Calculated properties

ZrCl₄* + AlI₂* → AlClI₂* + ZrCl₃* on the Al-terminated (110) surface of D0₂₃ ZrAl₃
functional: RPBE//rev-vdW-DF2
remark: this method puts whole depositions too far uphill
energy change of the surface reaction, each species adsorbed on its own: 0.52 eV